Computed values

## KCaAl2F9 in C2221
r2SCAN shifted to the HSE06 gap results
index of refraction for a-polarized light (589 nm): 1.39
refractive index along the b axis at 589 nm: 1.40
RI at 589 nm (along c): 1.40

## K2CN4O5 in P21/c
r2SCAN+SOC results
valence-band spin splitting Δv: 0.00 meV
coefficient α of the SOC-induced valence-band spin splitting: 0.00 eV Å
energy separation of the spin-split conduction bands: 0.00 meV
CB spin-splitting coefficient α: 0.00 eV Å

## TiFe2Pt in P4/mmm
DFT-r2SCAN results
saturation magnetic polarisation Js: 0.83 T
spin polarisation P(EF): -92 %

## Al2Se2IBr in Cm
DFT-HSE06 results
calculated Eg (direct): 2.79 eV
calculated band gap in the presence of spin-orbit coupling: 2.67 eV
calculated minimum direct band gap with spin-orbit coupling: 2.67 eV